DFT-r2SCAN run on hexagonal AuPd3YB (space group #191) finished: gold electric field gradient (V_zz) = -24.5 ×10²¹ V/m², asymmetry parameter of the electric field gradient at Au = 0.00
DFT-r2SCAN run on monoclinic Zn4AgPt (space group #12) finished: platinum electric field gradient (V_zz) = 8.54 ×10²¹ V/m², asymmetry parameter of the electric field gradient at Pt = 0.53
r2SCAN+rVV10 run on Ba6AuP2N (space group P21/c) finished: gold electric field gradient (V_zz) = -42.0 ×10²¹ V/m², asymmetry parameter of the electric field gradient at Au = 0.19, Au quadrupolar coupling magnitude = 556 MHz, highest Au NQR frequency = 280 MHz
DFT-r2SCAN run on tetragonal Ga2Cu2IrNiTi2 (space group #115) finished: iridium electric field gradient (V_zz) = 0.49 ×10²¹ V/m², asymmetry parameter of the electric field gradient at Ir = 0.00, Ir quadrupolar coupling magnitude = 9.76 MHz, highest Ir NQR frequency = 4.88 MHz
DFT-r2SCAN run on orthorhombic Pt3Rh3Ta2 (space group #47) finished: tantalum electric field gradient (V_zz) = 0.51 ×10²¹ V/m², asymmetry parameter of the electric field gradient at Ta = 0.50, Ta quadrupolar coupling magnitude = 39.2 MHz, highest Ta NQR frequency = 8.20 MHz
DFT-r2SCAN run on CoNi3Pt (space group P21/m) finished: platinum electric field gradient (V_zz) = -2.16 ×10²¹ V/m², asymmetry parameter of the electric field gradient at Pt = 0.66
DFT-r2SCAN run on Cs3HgH5 (space group I4/mcm) finished: mercury electric field gradient (V_zz) = -4.03 ×10²¹ V/m², asymmetry parameter of the electric field gradient at Hg = 0.00, Hg quadrupolar coupling magnitude = 37.7 MHz, highest Hg NQR frequency = 18.8 MHz
DFT-r2SCAN run on tetragonal IrMgSrGe2 (space group #119) finished: iridium electric field gradient (V_zz) = -2.14 ×10²¹ V/m², asymmetry parameter of the electric field gradient at Ir = 0.00, Ir quadrupolar coupling magnitude = 42.2 MHz, highest Ir NQR frequency = 21.1 MHz
DFT-r2SCAN run on Hf2Fe3Ir (space group R-3m) finished: hafnium electric field gradient (V_zz) = 1.57 ×10²¹ V/m², Hf quadrupolar coupling magnitude = 128 MHz, highest Hf NQR frequency = 27.5 MHz
r2SCAN+rVV10 run on rhombohedral HgK6Br8 (space group #148) finished: mercury electric field gradient (V_zz) = -0.39 ×10²¹ V/m², asymmetry parameter of the electric field gradient at Hg = 0.00
DFT-r2SCAN run on orthorhombic In2PtSr5 (space group #55) finished: platinum electric field gradient (V_zz) = -10.3 ×10²¹ V/m², asymmetry parameter of the electric field gradient at Pt = 0.00
DFT-r2SCAN run on ScZr2Ir (space group Immm) finished: iridium electric field gradient (V_zz) = -13.3 ×10²¹ V/m², asymmetry parameter of the electric field gradient at Ir = 0.89, Ir quadrupolar coupling magnitude = 263 MHz, highest Ir NQR frequency = 148 MHz
DFT-r2SCAN run on CaIr2Zn3 (space group P6/mmm) finished: iridium electric field gradient (V_zz) = -19.1 ×10²¹ V/m², asymmetry parameter of the electric field gradient at Ir = 0.68, Ir quadrupolar coupling magnitude = 378 MHz, highest Ir NQR frequency = 203 MHz
r2SCAN+U run on trigonal AuNiAgF6 (space group #163) finished: nickel electric field gradient (V_zz) = -0.03 ×10²¹ V/m², Ni quadrupolar coupling magnitude = 0.118 MHz, highest Ni NQR frequency = 0.059 MHz
DFT-r2SCAN run on Y2VPt3Si4 (space group P-4m2) finished: vanadium electric field gradient (V_zz) = 0.45 ×10²¹ V/m²
DFT-r2SCAN run on Pd5Pt4Ga4 (space group I4/m) finished: platinum electric field gradient (V_zz) = -2.42 ×10²¹ V/m², asymmetry parameter of the electric field gradient at Pt = 0.20